GGA-PBEsol predicts that HgTe in No. 216 has an energy relative to the P3121 phase of -44.26 meV/atom.

GGA-PBEsol gives stishovite (SiO2) in P42/mnm (remark: doubtful: it includes the strain energy of another functional's geometry) an energy relative to the P3121 phase of 62.12 meV/atom.

B3PW91 predicts that trigonal Se in No. 154 (remark: doubtful: it includes the strain energy of another functional's geometry) has an energy relative to the P3121 phase of -0.10 meV/atom.

GGA-PBEsol predicts that t-Te has an energy relative to the P3121 phase of 0.00 meV/atom.

GGA-PBEsol predicts that BeF2 in Fm-3m has an energy relative to the P3121 phase of 827.6 meV/atom.